Q: What does r2SCAN+U give for PuLiKCl6 (P-31c)?
A: The net magnetic moment is 0.4 μB per atom.

Task: estimate the r²SCAN result for Sn2AlBa8 (C2/m).
Answer: net magnetic moment 0.0 μB per atom

Q: What does r²SCAN give for Cu3Pd4V (P4/mmm)?
A: The net magnetic moment is 0.0 μB per atom.

Task: estimate the r²SCAN result for La2Ru3Si (R-3m).
Answer: net magnetic moment 0.0 μB per atom

Q: What does r²SCAN give for NbCo3Ga2 (P4/mmm)?
A: The net magnetic moment is 0.0 μB per atom.

Q: What does r²SCAN give for UScLiS4 (Imma)?
A: The net magnetic moment is 0.3 μB per atom.

Task: estimate the r²SCAN result for Gd4CrOS6 (Cc).
Answer: net magnetic moment 0.0 μB per atom

Task: estimate the r2SCAN+rVV10 result for UYCsSe5 (Cmcm).
Answer: net magnetic moment 0.0 μB per atom

Q: What does r2SCAN+rVV10 give for Y8SeS3 (R-3m)?
A: The net magnetic moment is 0.0 μB per atom.

Q: What does r²SCAN give for ZrNp3Rb2O12 (R-3m)?
A: The net magnetic moment is 0.0 μB per atom.

Q: What does r2SCAN+U+rVV10 give for Mn2NaK3Cl9 (P-3m1)?
A: The net magnetic moment is 0.6 μB per atom.

Q: What does r²SCAN give for NaTlCu2F8 (I422)?
A: The net magnetic moment is 0.0 μB per atom.

Q: What does r²SCAN give for YSc2Ni (Pnma)?
A: The net magnetic moment is 0.2 μB per atom.

Task: estimate the r²SCAN result for Yb3InC (Pm-3m).
Answer: net magnetic moment 0.4 μB per atom

Q: What does r²SCAN give for Cu3Rh (C2/m)?
A: The net magnetic moment is 0.0 μB per atom.

Q: What does r²SCAN give for Co3Hf2Y (P4/mmm)?
A: The net magnetic moment is 0.4 μB per atom.

Task: estimate the r²SCAN result for OsInSr2O6 (P21/c).
Answer: net magnetic moment 0.0 μB per atom

Q: What does r2SCAN+U give for MnCuO3 (P-1)?
A: The net magnetic moment is 0.4 μB per atom.

Q: What does r2SCAN+U give for LiCrPO4 (P21/m)?
A: The net magnetic moment is 0.0 μB per atom.

Q: What does r2SCAN+rVV10 give for NpBa2S4 (Pbam)?
A: The net magnetic moment is 0.4 μB per atom.

Q: What does r²SCAN give for Pd13Cu3 (Amm2)?
A: The net magnetic moment is 0.2 μB per atom.

Task: estimate the r²SCAN result for Co3W3C (Fd-3m).
Answer: net magnetic moment 0.7 μB per atom

Q: What does r2SCAN+rVV10 give for TlGdMnSe3 (Cmcm)?
A: The net magnetic moment is 0.0 μB per atom.

Task: estimate the r2SCAN+rVV10 result for RbSr2PuBr8 (P2/m).
Answer: net magnetic moment 0.4 μB per atom

Task: estimate the r²SCAN result for Ir2Rh2Co (Immm).
Answer: net magnetic moment 0.0 μB per atom

Q: What does r2SCAN+U give for GaFeAg2O4 (P-3m1)?
A: The net magnetic moment is 0.0 μB per atom.

Q: What does r2SCAN+rVV10 give for UAu2CsI8 (C2/m)?
A: The net magnetic moment is 0.0 μB per atom.

Q: What does r²SCAN give for Ce3Si2S8I (C2/c)?
A: The net magnetic moment is 0.1 μB per atom.

Task: estimate the r2SCAN+rVV10 result for VAsTe4 (C2/m).
Answer: net magnetic moment 0.2 μB per atom

Q: What does r2SCAN+rVV10 give for Y5Bi2Sb2 (Cmce)?
A: The net magnetic moment is 0.3 μB per atom.

Task: estimate the r2SCAN+rVV10 result for C12H28Cl2CuN4O10 (P-1).
Answer: net magnetic moment 0.0 μB per atom

Q: What does r2SCAN+U give for Cr2Al7Y2Ca4SiO24 (P1)?
A: The net magnetic moment is 0.1 μB per atom.